Relaxed structures from a DFT study of a regular Al-O bond near the interface of Al2O3 on As-terminated In0.5Ga0.5As(001)

They can include metastable forms and reference structures, such as a clean host or a free molecule. Learned potentials proposed many of the starting structures, and made any amorphous part.

A reaction's end (Al58As56ClGa24H5In24O81), relaxed in r2SCAN:
249
Lattice="11.849 0 0 0 11.7451 0 -0.5169 -0.4714 31.2563" pbc="T T T"
As 0.922 0.728 0.229
As 7.952 2.07 0.249
As 4.139 4.698 0.218
As 8.113 7.725 0.266
As 10.645 4.827 0.405
H 5.243 5.725 0.416
As 0.667 6.492 0.495
As 9.595 9.686 0.644
As 3.469 9.353 0.655
In 11.8 2.749 1.563
In 5.794 8.71 1.558
Ga 2.646 11.47 1.607
Ga 8.521 -0.002 1.739
In 5.72 2.935 1.682
Ga 2.617 5.706 1.902
Ga 9.002 5.929 1.864
In 11.691 8.601 1.881
As 4.104 1.302 3.01
As 10.08 1.379 3.106
As 7.384 4.408 3.111
As 4.179 7.182 3.179
As 7.25 10.17 3.206
As 1.413 4.107 3.297
As 1.388 10.128 3.299
As 10.134 7.28 3.513
Ga 8.685 2.824 4.567
In 5.651 11.659 4.633
Ga 2.845 2.717 4.669
In 5.71 5.71 4.683
Ga 2.801 8.633 4.662
In 11.581 11.614 4.659
In 11.714 5.637 4.77
Ga 8.646 8.748 4.757
As 1.416 1.287 6.116
As 7.317 1.358 6.07
As 10.014 4.223 6.148
As 7.278 7.224 6.149
As 4.117 10.147 6.127
As 4.164 4.197 6.155
As 1.447 7.182 6.156
As 10.031 10.177 6.192
Ga 8.663 -0.09 7.585
In 5.76 2.766 7.634
In 11.668 2.771 7.578
Ga 2.787 5.695 7.58
Ga 8.663 5.747 7.581
In 5.704 8.697 7.624
In 11.656 8.654 7.598
Ga 2.752 11.577 7.605
As 10.053 1.329 9.05
As 1.4 4.265 9.043
As 4.116 7.174 9.047
As 4.133 1.295 9.076
As 7.321 4.292 9.08
As 10.029 7.199 9.061
As 1.393 10.125 9.082
As 7.317 10.18 9.058
In 11.65 -0.127 10.531
Ga 2.767 2.797 10.492
Ga 8.717 2.82 10.492
In 5.688 5.737 10.549
In 11.614 5.7 10.511
Ga 2.742 8.607 10.511
Ga 8.669 8.704 10.517
In 5.749 -0.132 10.576
As 4.156 10.049 11.94
As 1.376 1.4 11.972
As 7.356 1.412 11.988
As 4.11 4.23 12.015
As 10.077 4.201 12.016
As 1.344 7.158 11.982
As 7.292 7.22 11.981
As 10.048 10.165 11.992
Ga 2.791 -0.153 13.252
Ga 8.759 -0.011 13.435
Ga 2.649 5.635 13.439
Ga 8.651 5.694 13.36
In 11.607 8.645 13.45
In 5.782 2.849 13.521
In 5.706 8.634 13.533
In -0.169 2.809 13.6
As 1.347 10.296 14.717
As 4.106 1.272 14.759
As 9.933 7.131 14.83
As 7.367 10.289 14.808
As 3.995 7.065 14.872
As 7.346 4.388 15.025
As 10.114 1.353 15.119
As 1.382 4.259 15.165
Ga 2.635 8.757 16.084
Ga 8.716 8.793 16.216
In 5.777 0.025 16.305
Ga 2.756 2.477 16.449
Ga 8.733 2.942 16.491
In 5.512 5.626 16.533
In 11.476 5.796 16.479
In -0.104 -0.198 16.597
As 0.56 8.073 17.448
As 4.711 9.583 17.352
As 6.596 7.918 17.471
H 8.508 0.335 17.776
As 2.116 0.522 17.808
As 4.617 3.357 17.774
As 10.48 9.54 17.813
As 7.41 1.376 17.866
As 10.034 4.5 18.282
Cl 3.227 6.757 18.411
H 4.354 9.702 18.822
H 0.883 7.916 18.908
Al 3.167 4.66 19.032
O 9.644 -0.241 19.758
O 1.52 4.628 19.766
O 6.895 5.943 19.827
Al -0.05 3.725 19.881
Al 6.921 7.889 19.916
O 0.01 1.938 19.955
Al 8.651 5.734 19.986
Al 1.557 1.005 20.142
O 6.916 9.685 20.156
O 4.681 0.41 20.254
Al 7.476 1.783 20.357
O 8.777 7.521 20.405
Al 10.43 1.049 20.526
O 9.17 2.348 20.521
Al 8.374 10.671 20.519
Al 4.433 2.041 20.682
O 6.08 2.849 20.696
O 3.914 5.103 20.658
Al 5.725 10.925 20.798
O 2.649 2.224 20.927
Al 5.522 5.779 20.924
O 7.231 0.178 21.094
Al 2.204 5.766 21.14
O 5.492 7.558 21.119
O 1.03 -0.237 21.235
O 2.683 7.464 21.516
O 11.179 3.845 21.589
O 8.767 4.98 21.611
O 0.447 6.335 21.637
Al 9.85 8.238 21.694
O -0.3 8.825 21.902
O 9.144 9.865 21.891
Al 9.365 3.339 22.007
Al 4.17 8.32 22.071
O 4.743 10.066 22.057
O 10.472 0.749 22.313
O 6.28 5.153 22.438
Al 1.107 7.795 22.446
Al 0.634 10.342 22.406
O 4.442 2.667 22.52
Al 6.15 3.348 22.459
O 1.996 4.646 22.539
O 7.778 2.54 22.581
Al 2.659 3.015 22.621
Al 0.217 4.938 22.659
Al 7.943 5.901 22.95
O 9.289 7.164 23.012
O 1.931 9.366 23.081
Al 9.728 10.868 23.231
Al 11.366 1.819 23.416
O 1.201 2.343 23.386
Al 4.789 10.981 23.64
O 10.074 3.009 23.681
O 5.887 0.737 23.765
O 4.14 7.723 23.769
O 11.408 10.75 23.841
O 8.461 0.031 24.02
Al 7.465 1.5 24.007
O 3.525 0.507 24.139
O 1.268 7.238 24.144
O 6.161 3.131 24.318
O -0.393 5.141 24.335
O 7.109 7.068 24.263
Al 4.625 1.952 24.425
O 8.323 4.853 24.401
O 6.138 10.006 24.406
O 9.057 9.448 24.546
Al 8.817 7.726 24.65
Al 2.594 8.537 24.605
O 3.221 3.253 24.653
Al 5.42 7.169 24.831
Al 9.961 4.3 24.917
O 3.767 9.96 24.885
Al 7.72 10.463 24.991
O -0.125 1.43 25.131
Al 6.699 4.607 25.124
Al 1.531 2.401 25.235
O 5.139 5.456 25.279
Al -0.146 -0.295 25.439
Al 0.863 5.983 25.368
Al 3.012 -0.305 25.696
O 7.928 1.665 25.805
Al 3.623 4.579 25.81
O 2.536 5.895 25.981
O 9.592 6.952 25.968
Al 5.325 9.839 26.027
O 1.348 10.727 25.954
O 1 3.736 26.242
O 2.44 1.29 26.312
O 4.955 1.954 26.266
O 5.345 8.08 26.356
O 2.249 8.429 26.361
O 10.28 -0.036 26.503
O 9.875 3.455 26.458
Al 9.575 1.646 26.582
O 7.114 10.262 26.628
Al 6.576 2.302 26.764
O 6.835 4.069 26.769
O 0.328 6.656 26.937
O 4.413 11.106 26.904
Al 10.625 7.509 27.245
O 11.161 9.209 27.292
Al 1.146 9.539 27.369
Al 3.518 2.019 27.541
O 3.526 3.836 27.47
Al 2.176 6.967 27.504
Al 1.125 3.654 27.992
Al 10.618 10.777 28.016
Al 5.229 7.605 28.088
Al 9.709 3.687 28.303
O 3.857 6.517 28.296
Al 7.685 10.01 28.294
O 9.406 1.907 28.362
O 6.916 2.001 28.434
Al 6.774 4.817 28.363
O 6.606 6.552 28.442
O 8.383 8.452 28.402
O 0.46 11.109 28.388
O 1.852 2.122 28.628
O 11.368 4.092 28.689
O 1.707 5.274 28.727
O 1.778 8.425 28.692
Al 4.754 11.208 28.669
O 8.481 4.888 28.773
O 10.347 6.742 28.841
O 4.712 9.148 28.81
O 9.055 11.089 28.766
O 4.46 1.325 28.916
Al 3.638 4.871 28.992
O 6.545 11.165 29.044
Al 8.448 6.84 29.101
Al 8.027 0.799 29.215
O 5.44 4.075 29.236
O 2.972 11.025 29.198
Al -0.069 5.724 29.342
Al 1.548 0.449 29.353
Al 3.064 9.263 29.605
Al 5.687 2.331 29.706
H 9.505 9.409 30.472

A reaction's end (Al58As56ClGa24H5In24O81), relaxed in r2SCAN:
249
Lattice="11.849 0 0 0 11.7451 0 -0.5169 -0.4714 31.2563" pbc="T T T"
As 0.924 0.742 0.219
As 7.949 2.071 0.25
As 4.14 4.71 0.212
As 8.113 7.741 0.257
As 10.647 4.841 0.401
H 5.248 5.734 0.407
As 0.672 6.505 0.496
As 3.462 9.36 0.647
As 9.594 9.702 0.641
In 11.799 2.761 1.56
In 5.787 8.722 1.558
Ga 2.642 11.479 1.604
Ga 8.518 0.007 1.749
In 5.717 2.945 1.687
Ga 2.62 5.72 1.903
Ga 9.001 5.946 1.857
In 11.688 8.616 1.881
As 4.096 1.314 3.01
As 10.078 1.395 3.106
As 7.382 4.425 3.107
As 4.176 7.198 3.182
As 7.242 10.182 3.207
As 1.409 4.123 3.295
As 1.385 10.144 3.3
As 10.128 7.295 3.51
In 5.643 -0.071 4.636
Ga 8.682 2.842 4.569
Ga 2.839 2.734 4.672
In 5.708 5.724 4.686
Ga 2.796 8.652 4.668
In 11.578 11.631 4.664
In 11.709 5.653 4.771
Ga 8.641 8.762 4.76
As 1.408 1.309 6.12
As 7.308 1.378 6.068
As 4.109 10.168 6.136
As 4.156 4.217 6.156
As 10.008 4.243 6.151
As 1.438 7.203 6.157
As 7.27 7.243 6.153
As 10.021 10.197 6.192
Ga 8.651 -0.07 7.587
In 5.75 2.785 7.636
In 11.66 2.792 7.588
Ga 2.779 5.72 7.584
Ga 8.655 5.768 7.588
In 5.697 8.715 7.634
In 11.646 8.676 7.602
Ga 2.743 11.604 7.615
As 1.39 4.294 9.047
As 4.12 1.327 9.086
As 10.038 1.349 9.051
As 7.308 4.312 9.083
As 4.102 7.198 9.054
As 10.017 7.226 9.066
As 1.379 10.151 9.085
As 7.308 10.204 9.066
In 11.63 -0.106 10.538
Ga 2.758 2.837 10.508
Ga 8.702 2.839 10.497
In 11.604 5.73 10.517
Ga 2.729 8.639 10.52
Ga 8.66 8.73 10.531
In 5.727 -0.115 10.582
In 5.673 5.755 10.556
As 1.353 1.433 11.965
As 7.339 1.427 11.989
As 10.059 4.23 12.014
As 4.092 4.273 12.044
As 1.329 7.192 11.989
As 7.267 7.251 11.98
As 4.131 10.081 11.955
As 10.043 10.184 12.014
Ga 2.758 -0.11 13.26
Ga 8.634 5.73 13.35
Ga 8.732 0.002 13.446
In 5.762 2.856 13.523
Ga 2.64 5.705 13.476
In 5.677 8.652 13.549
In 11.611 8.672 13.484
In -0.176 2.851 13.595
As 4.096 1.285 14.762
As 9.913 7.149 14.839
As 1.352 10.326 14.753
As 7.331 10.299 14.815
As 3.95 7.162 14.927
As 7.329 4.412 15.005
As 10.092 1.39 15.093
As 1.367 4.3 15.165
Ga 8.677 8.806 16.208
Ga 2.768 8.979 16.226
In 5.622 -0.133 16.327
Ga 2.771 2.539 16.429
Ga 8.696 2.948 16.462
In 5.506 5.667 16.471
In 11.486 5.854 16.494
In -0.16 -0.167 16.577
As 0.544 8.159 17.449
As 6.464 7.98 17.513
H 8.456 0.324 17.695
As 4.607 3.452 17.747
As 2.076 0.574 17.766
As 7.344 1.358 17.759
As 10.423 9.573 17.812
As 4.604 9.72 17.821
As 10.012 4.506 18.255
H 4.346 7.135 18.41
Cl 3.074 6.745 18.459
H 0.772 7.938 18.927
Al 3.068 3.931 19.461
O 9.606 -0.219 19.765
O 1.451 4.618 19.788
O 6.899 5.884 19.832
Al -0.132 3.737 19.877
Al 6.927 7.828 19.905
O 0.021 1.952 19.981
Al 8.657 5.699 19.984
Al 1.596 1.041 20.088
Al 7.492 1.726 20.198
O 6.95 9.602 20.185
O 4.535 0.332 20.33
O 8.791 7.479 20.4
Al 10.422 1.057 20.518
O 9.152 2.34 20.531
Al 8.35 10.653 20.517
Al 5.649 10.812 20.647
O 2.775 2.461 20.658
O 6.122 2.772 20.725
O 3.888 5.041 20.689
Al 4.523 1.939 20.794
Al 5.516 5.712 20.918
O 7.145 0.151 20.963
Al 2.183 5.817 21.061
O 5.471 7.488 21.097
O 1.165 -0.141 21.284
O 2.676 7.486 21.474
O 11.166 3.858 21.601
O 8.769 4.955 21.616
O 0.418 6.381 21.595
Al 9.869 8.234 21.666
O -0.279 8.879 21.852
O 9.153 9.86 21.882
Al 9.36 3.318 22.031
Al 4.179 8.296 22.045
O 4.765 10.015 22.034
O 10.523 0.737 22.293
O 6.287 5.111 22.438
Al 1.109 7.834 22.408
Al 0.681 10.388 22.381
O 4.44 2.629 22.524
Al 6.207 3.309 22.479
O 1.996 4.751 22.532
Al 0.202 4.99 22.635
O 7.825 2.539 22.662
Al 2.74 3.192 22.754
Al 7.959 5.888 22.941
O 9.318 7.154 22.996
O 1.957 9.384 23.054
Al 9.763 10.846 23.22
O 1.275 2.392 23.318
Al 11.44 1.836 23.352
Al 4.821 10.959 23.596
O 10.128 2.991 23.689
O 4.14 7.705 23.749
O 5.92 0.727 23.762
O 11.437 10.723 23.826
O 8.499 0.011 24.019
Al 7.5 1.467 24.03
O 3.56 0.496 24.129
O 1.257 7.279 24.109
O 7.125 7.056 24.239
O 6.144 3.131 24.329
O -0.386 5.162 24.325
Al 4.66 1.923 24.444
O 8.342 4.842 24.401
O 6.163 9.987 24.382
O 9.088 9.429 24.537
O 3.251 3.286 24.628
Al 8.843 7.709 24.633
Al 2.608 8.549 24.579
Al 5.434 7.173 24.809
Al 9.986 4.282 24.916
O 3.795 9.952 24.866
O -0.014 1.393 25.035
Al 7.744 10.436 24.97
Al 6.709 4.607 25.12
Al 1.552 2.378 25.218
O 5.152 5.466 25.281
Al 0.851 6.047 25.334
Al -0.108 -0.3 25.41
Al 3.044 -0.314 25.683
O 7.926 1.646 25.822
Al 3.636 4.601 25.817
O 1.379 10.724 25.945
O 2.515 5.889 25.952
O 9.6 6.949 25.966
Al 5.348 9.836 26.005
O 1.007 3.687 26.238
O 2.481 1.288 26.292
O 4.964 1.951 26.272
O 5.364 8.079 26.338
O 2.264 8.422 26.337
O 10.338 0.014 26.492
O 9.887 3.439 26.462
Al 9.556 1.647 26.613
O 7.137 10.252 26.607
Al 6.58 2.307 26.775
O 6.846 4.07 26.767
O 0.328 6.68 26.917
O 4.439 11.096 26.892
Al 10.621 7.524 27.246
O 11.171 9.225 27.272
Al 1.164 9.537 27.353
Al 3.525 2.019 27.545
O 3.538 3.839 27.459
Al 2.176 6.964 27.488
Al 1.129 3.646 27.981
Al 10.646 10.797 28
Al 5.235 7.604 28.07
Al 9.717 3.69 28.315
O 3.864 6.511 28.264
Al 7.711 10.005 28.272
O 9.405 1.913 28.385
O 6.922 2.001 28.44
Al 6.781 4.824 28.36
O 6.615 6.56 28.436
O 8.419 8.449 28.379
O 0.486 11.107 28.382
O 1.871 2.118 28.619
O -0.47 4.09 28.689
O 1.711 5.277 28.707
O 1.793 8.424 28.674
O 9.072 11.097 28.733
Al 4.771 11.201 28.659
O 8.489 4.894 28.77
O 10.363 6.742 28.839
O 4.722 9.143 28.802
O 4.473 1.321 28.912
Al 3.643 4.874 28.985
O 6.566 11.155 29.028
Al 8.461 6.843 29.1
Al 8.025 0.791 29.222
O 5.446 4.079 29.229
O 2.991 11.024 29.189
Al -0.061 5.721 29.348
Al 1.568 0.446 29.352
Al 3.074 9.262 29.596
Al 5.691 2.336 29.711
H 9.502 9.435 30.47

A reaction's end (Al58As56ClGa24H5In24O81), relaxed in r2SCAN:
249
Lattice="11.849 0 0 0 11.7451 0 -0.5169 -0.4714 31.2563" pbc="T T T"
As 0.924 0.735 0.236
As 7.953 2.075 0.249
As 4.141 4.708 0.222
As 8.118 7.734 0.272
As 10.652 4.841 0.413
H 5.246 5.736 0.414
As 0.674 6.505 0.5
As 9.602 9.696 0.646
As 3.475 9.362 0.659
In 11.806 2.761 1.566
In 5.802 8.72 1.558
Ga 2.654 11.48 1.609
Ga 8.526 0.008 1.74
In 5.727 2.947 1.681
Ga 2.624 5.718 1.906
Ga 9.009 5.942 1.87
In 11.699 8.614 1.883
As 4.114 1.312 3.012
As 10.087 1.39 3.108
As 7.392 4.418 3.114
As 4.189 7.194 3.182
As 7.259 10.18 3.209
As 1.421 4.118 3.3
As 1.398 10.139 3.304
As 10.144 7.293 3.517
Ga 8.695 2.836 4.569
In 5.662 11.671 4.633
Ga 2.857 2.728 4.669
In 5.72 5.72 4.685
Ga 2.814 8.646 4.666
In 11.591 11.627 4.66
In 11.725 5.649 4.772
Ga 8.658 8.762 4.76
As 1.43 1.297 6.118
As 7.328 1.369 6.071
As 7.292 7.234 6.149
As 4.131 10.159 6.133
As 4.176 4.206 6.158
As 10.027 4.234 6.15
As 1.462 7.192 6.157
As 10.045 10.189 6.195
Ga 8.676 -0.076 7.584
In 5.773 2.775 7.636
In 11.685 2.783 7.579
Ga 2.801 5.706 7.581
Ga 8.679 5.762 7.581
In 5.721 8.706 7.625
In 11.676 8.668 7.598
Ga 2.767 11.591 7.61
As 10.068 1.34 9.047
As 1.418 4.275 9.046
As 4.132 7.183 9.047
As 4.147 1.308 9.085
As 7.334 4.306 9.076
As 10.051 7.212 9.062
As 1.414 10.135 9.087
As 7.339 10.187 9.058
In 11.663 -0.117 10.528
Ga 2.783 2.814 10.505
Ga 8.734 2.838 10.482
In 5.7 5.744 10.55
In 11.632 5.709 10.513
Ga 2.767 8.617 10.516
Ga 8.702 8.722 10.518
In 5.755 -0.141 10.572
As 1.385 1.41 11.969
As 7.381 1.408 11.959
As 4.127 4.25 12.034
As 10.091 4.213 12.018
As 1.364 7.169 11.985
As 7.314 7.235 11.964
As 4.176 10.046 11.96
As 10.082 10.174 12.007
Ga 2.793 -0.146 13.251
Ga 8.672 5.726 13.343
Ga 8.785 0.013 13.427
In 5.806 2.817 13.49
Ga 2.668 5.672 13.463
In 5.769 8.649 13.546
In -0.201 8.655 13.472
In -0.149 2.826 13.599
As 4.122 1.26 14.743
As 1.396 10.289 14.746
As 9.961 7.132 14.839
As 7.402 10.326 14.805
As 4.01 7.146 14.9
As 7.386 4.368 14.997
As 10.134 1.37 15.117
As 1.396 4.265 15.179
Ga 2.799 8.934 16.235
Ga 8.815 8.867 16.177
In 5.672 -0.115 16.321
In 5.235 5.241 16.252
Ga 2.711 2.393 16.423
Ga 8.742 2.928 16.514
In 11.516 5.831 16.512
In -0.107 -0.207 16.585
H 6.199 6.932 17.047
As 0.642 8.101 17.465
As 6.654 8.289 17.58
H 8.474 0.325 17.761
As 2.093 0.48 17.838
As 7.363 1.357 17.807
As 4.544 3.237 17.801
As 10.53 9.541 17.837
As 4.577 9.783 17.813
As 10.034 4.513 18.277
Cl 3.328 6.705 18.356
H 0.905 7.885 18.934
Al 3.154 4.647 19.037
O 9.611 -0.243 19.774
O 1.506 4.64 19.762
O 6.876 5.954 19.806
Al -0.064 3.727 19.884
O -0.007 1.937 19.954
Al 8.636 5.732 19.984
Al 6.922 7.882 19.973
Al 1.55 1.015 20.169
O 6.924 9.664 20.221
O 4.599 0.428 20.284
Al 7.439 1.778 20.273
O 8.771 7.51 20.429
Al 10.403 1.055 20.526
O 9.132 2.346 20.516
Al 8.34 10.692 20.561
Al 4.411 2.043 20.749
O 6.062 2.85 20.701
O 3.9 5.086 20.66
Al 5.647 10.896 20.709
O 2.626 2.254 20.949
Al 5.511 5.766 20.92
O 7.157 0.194 21.037
Al 2.188 5.759 21.148
O 5.486 7.539 21.146
O 1.021 -0.224 21.257
O 2.669 7.456 21.507
O 11.162 3.844 21.589
O 8.75 4.977 21.609
O 0.429 6.335 21.64
Al 9.839 8.242 21.71
O -0.311 8.829 21.909
O 9.136 9.872 21.911
Al 9.34 3.331 22.008
O 4.718 10.063 22.042
Al 4.152 8.321 22.063
O 10.453 0.759 22.317
O 6.273 5.148 22.436
Al 1.095 7.795 22.443
Al 0.627 10.344 22.413
O 4.434 2.675 22.54
Al 6.153 3.343 22.469
O 7.775 2.551 22.615
O 1.976 4.652 22.552
Al 2.646 3.027 22.655
Al 0.193 4.939 22.664
Al 7.934 5.9 22.952
O 9.282 7.162 23.024
O 1.923 9.363 23.077
Al 9.723 10.871 23.245
Al 11.349 1.823 23.422
O 1.185 2.345 23.403
Al 4.784 10.983 23.62
O 10.068 3.021 23.684
O 5.881 0.74 23.781
O 4.122 7.724 23.766
O 11.402 10.758 23.848
O 8.451 0.029 24.028
Al 7.458 1.499 24.021
O 3.517 0.512 24.135
O 1.254 7.245 24.145
O 6.143 3.138 24.333
O 11.443 5.149 24.342
O 7.097 7.067 24.267
Al 4.619 1.953 24.437
O 8.311 4.859 24.407
O 6.127 10.001 24.398
Al 2.586 8.54 24.603
O 9.05 9.445 24.559
O 3.205 3.256 24.657
Al 8.806 7.723 24.66
Al 5.405 7.175 24.826
Al 9.948 4.306 24.922
O 3.757 9.964 24.88
Al 7.706 10.458 24.989
O -0.151 1.435 25.143
Al 6.686 4.617 25.129
Al 1.511 2.402 25.248
O 5.124 5.463 25.282
Al -0.156 -0.291 25.448
Al 0.849 5.995 25.37
Al 3.005 -0.301 25.691
O 7.923 1.67 25.813
Al 3.611 4.584 25.813
O 2.52 5.897 25.983
O 9.58 6.95 25.979
Al 5.311 9.843 26.019
O 1.34 10.732 25.957
O 2.43 1.291 26.314
O 4.945 1.958 26.276
O 0.985 3.735 26.255
O 5.332 8.084 26.354
O 2.241 8.433 26.36
O 10.27 -0.038 26.51
O 9.866 3.461 26.464
Al 9.575 1.65 26.583
O 7.099 10.263 26.626
Al 6.569 2.312 26.766
O 6.826 4.078 26.773
O 0.319 6.662 26.943
O 4.402 11.108 26.903
Al 10.615 7.513 27.252
O 11.155 9.211 27.297
Al 1.14 9.543 27.371
Al 3.508 2.022 27.545
O 3.516 3.84 27.473
Al 2.168 6.972 27.505
Al 1.115 3.657 28.002
Al 10.609 10.778 28.022
Al 5.221 7.61 28.085
Al 9.7 3.691 28.305
O 3.848 6.521 28.295
Al 7.675 10.014 28.291
O 9.401 1.91 28.365
O 6.91 2.009 28.436
Al 6.766 4.824 28.368
O 6.598 6.559 28.448
O 8.377 8.458 28.403
O 0.451 11.112 28.394
O 1.845 2.123 28.634
O 11.358 4.097 28.698
O 1.7 5.276 28.734
O 1.773 8.429 28.694
Al 4.746 11.211 28.667
O 8.473 4.892 28.781
O 10.339 6.748 28.849
O 4.707 9.152 28.811
O 9.045 11.091 28.77
O 4.452 1.328 28.92
Al 3.629 4.876 28.994
O 6.537 11.172 29.042
Al 8.441 6.846 29.105
Al 8.021 0.804 29.213
O 5.432 4.079 29.239
O 2.965 11.028 29.199
Al -0.077 5.729 29.349
Al 1.542 0.451 29.356
Al 3.06 9.267 29.606
Al 5.68 2.336 29.707
H 9.51 9.416 30.473

A reaction's end (Al58As56ClGa24H5In24O81), relaxed in r2SCAN:
249
Lattice="11.849 0 0 0 11.7451 0 -0.5169 -0.4714 31.2563" pbc="T T T"
As 0.932 0.738 0.223
As 7.952 2.067 0.248
As 4.142 4.708 0.217
As 8.12 7.735 0.265
As 10.654 4.84 0.414
H 5.249 5.733 0.411
As 0.677 6.505 0.511
As 3.472 9.356 0.644
As 9.603 9.696 0.648
In 11.807 2.756 1.566
In 5.796 8.719 1.561
Ga 2.653 11.474 1.605
Ga 8.524 0.005 1.748
In 5.726 2.944 1.687
Ga 2.629 5.714 1.912
Ga 9.008 5.941 1.869
In 11.694 8.614 1.894
As 4.11 1.308 3.014
As 10.087 1.388 3.111
As 7.391 4.418 3.116
As 4.188 7.194 3.187
As 7.255 10.176 3.213
As 1.42 4.115 3.303
As 1.399 10.14 3.307
As 10.138 7.289 3.522
Ga 8.694 2.834 4.576
In 5.658 11.669 4.642
Ga 2.853 2.726 4.678
In 5.72 5.722 4.693
Ga 2.811 8.646 4.675
In 11.591 11.627 4.67
In 11.723 5.647 4.78
Ga 8.653 8.757 4.77
As 1.425 1.3 6.128
As 7.325 1.369 6.078
As 4.127 10.158 6.143
As 4.173 4.208 6.163
As 10.024 4.233 6.159
As 1.457 7.193 6.166
As 7.287 7.233 6.163
As 10.039 10.189 6.201
Ga 8.671 -0.079 7.597
In 5.77 2.779 7.645
In 11.679 2.783 7.595
Ga 2.799 5.709 7.593
Ga 8.674 5.757 7.597
In 5.715 8.706 7.643
In 11.667 8.668 7.611
Ga 2.762 11.592 7.622
As 4.142 1.314 9.092
As 10.063 1.337 9.062
As 1.413 4.279 9.058
As 7.332 4.298 9.095
As 4.126 7.183 9.065
As 10.041 7.212 9.074
As 1.403 10.138 9.097
As 7.331 10.191 9.076
Ga 2.779 2.816 10.518
Ga 8.728 2.824 10.51
In 11.629 5.717 10.526
Ga 2.756 8.624 10.532
Ga 8.689 8.718 10.537
In 5.751 -0.125 10.591
In 11.656 -0.117 10.55
In 5.698 5.742 10.568
As 1.383 1.413 11.987
As 7.37 1.406 12.002
As 4.122 4.246 12.05
As 10.093 4.212 12.027
As 1.355 7.176 12.001
As 7.303 7.236 11.987
As 4.159 10.068 11.967
As 10.073 10.169 12.025
Ga 2.782 -0.137 13.287
Ga 8.673 5.716 13.359
Ga 8.763 -0.019 13.463
In 5.79 2.83 13.534
Ga 2.669 5.676 13.472
In -0.204 8.664 13.5
In -0.151 2.828 13.617
In 5.732 8.657 13.55
As 4.14 1.244 14.784
As 9.949 7.141 14.849
As 1.383 10.302 14.79
As 7.383 10.281 14.85
As 3.972 7.17 14.895
As 7.351 4.405 15.002
As 10.129 1.358 15.123
As 1.405 4.278 15.183
Ga 8.723 8.778 16.256
Ga 2.798 8.939 16.262
In 5.65 -0.186 16.369
Ga 2.786 2.478 16.434
Ga 8.696 2.916 16.449
In 5.471 5.662 16.421
In 11.529 5.856 16.494
In -0.108 -0.186 16.636
As 6.559 7.915 17.495
As 0.602 8.12 17.499
H 8.472 0.336 17.753
As 2.119 0.561 17.836
As 7.349 1.357 17.793
As 4.663 3.391 17.758
As 4.643 9.641 17.841
As 10.477 9.541 17.86
As 10.051 4.514 18.258
Cl 3.197 6.712 18.402
H 6.56 5.17 18.87
Al 3.147 4.629 19.013
H 0.83 7.874 18.968
O 6.862 5.503 19.739
O 9.633 -0.187 19.758
O 1.51 4.624 19.762
Al -0.064 3.746 19.881
Al 6.924 8.037 19.875
O 0.004 1.965 19.961
Al 8.716 5.678 19.98
O 6.946 9.758 20.14
Al 1.562 1.044 20.162
Al 7.452 1.808 20.239
O 4.593 0.466 20.27
O 8.629 7.449 20.442
Al 10.417 1.098 20.528
O 9.137 2.383 20.52
Al 8.359 10.76 20.534
Al 4.416 2.087 20.724
O 6.081 2.865 20.71
O 3.898 5.075 20.657
Al 5.655 10.949 20.669
Al 5.491 5.714 20.95
O 7.166 0.239 21.034
O 2.633 2.279 20.953
O 5.58 7.488 21.047
Al 2.195 5.769 21.118
O 1.02 -0.201 21.243
O 2.712 7.463 21.485
O 11.165 3.872 21.59
O 8.764 4.992 21.622
O 0.45 6.353 21.611
Al 9.82 8.255 21.681
O -0.319 8.835 21.879
O 9.127 9.887 21.872
Al 9.355 3.341 22.027
Al 4.216 8.309 22.006
O 4.772 10.051 22
O 10.456 0.783 22.314
O 6.295 5.156 22.434
Al 1.116 7.816 22.406
Al 0.626 10.357 22.387
O 4.446 2.7 22.534
Al 6.173 3.336 22.478
O 1.991 4.678 22.544
O 7.8 2.572 22.64
Al 2.658 3.05 22.652
Al 0.211 4.963 22.654
Al 7.953 5.921 22.961
O 9.308 7.176 23.005
O 1.925 9.379 23.045
Al 9.729 10.878 23.223
Al 11.365 1.836 23.421
O 1.196 2.367 23.398
Al 4.807 10.985 23.592
O 10.092 3.039 23.694
O 4.174 7.73 23.713
O 5.894 0.75 23.758
O 11.406 10.762 23.825
O 8.464 0.037 24.016
Al 7.471 1.503 24.022
O 3.535 0.511 24.113
O 1.286 7.257 24.105
O 7.123 7.097 24.24
O 6.152 3.142 24.335
O -0.39 5.175 24.332
Al 4.628 1.955 24.427
O 8.325 4.877 24.415
O 6.147 10.013 24.38
O 9.069 9.459 24.529
Al 8.834 7.739 24.645
Al 2.607 8.551 24.565
O 3.219 3.261 24.651
Al 5.432 7.181 24.807
O 3.777 9.964 24.846
Al 9.97 4.325 24.931
Al 7.725 10.465 24.978
O -0.129 1.43 25.132
Al 6.704 4.608 25.138
Al 1.524 2.402 25.243
O 5.149 5.471 25.269
Al 0.868 6.029 25.341
Al -0.147 -0.294 25.43
Al 3.02 -0.302 25.668
O 7.931 1.667 25.814
Al 3.629 4.588 25.804
O 1.353 10.73 25.928
O 2.533 5.897 25.96
O 9.601 6.961 25.963
Al 5.329 9.843 25.999
O 2.449 1.287 26.299
O 4.957 1.951 26.266
O 0.991 3.724 26.253
O 5.346 8.086 26.333
O 2.263 8.434 26.327
O 10.281 -0.034 26.498
O 9.874 3.467 26.465
Al 9.583 1.653 26.583
O 7.119 10.253 26.61
Al 6.577 2.305 26.771
O 6.833 4.072 26.78
O 0.337 6.681 26.912
O 4.414 11.099 26.882
Al 10.632 7.517 27.245
O 11.169 9.217 27.28
Al 1.158 9.544 27.344
Al 3.518 2.023 27.535
O 3.535 3.843 27.461
Al 2.179 6.975 27.484
Al 1.12 3.656 27.996
Al 10.627 10.783 28.011
Al 5.23 7.609 28.068
Al 9.71 3.69 28.31
O 3.858 6.519 28.274
Al 7.695 10.009 28.279
O 9.412 1.909 28.363
O 6.921 2.006 28.439
Al 6.774 4.825 28.372
O 6.609 6.561 28.435
O 8.403 8.452 28.386
O 0.471 11.118 28.371
O 1.862 2.125 28.622
Al 4.759 11.207 28.649
O 11.369 4.091 28.703
O 1.705 5.279 28.722
O 1.791 8.434 28.666
O 8.484 4.895 28.778
O 10.362 6.742 28.838
O 4.718 9.15 28.794
O 9.061 11.089 28.759
O 4.466 1.325 28.904
Al 3.636 4.877 28.986
O 6.552 11.165 29.023
Al 8.457 6.845 29.102
Al 8.03 0.797 29.213
O 5.44 4.079 29.238
O 2.981 11.028 29.185
Al 1.558 0.451 29.346
Al -0.067 5.719 29.367
Al 3.071 9.267 29.592
Al 5.686 2.333 29.707
H 9.516 9.421 30.477
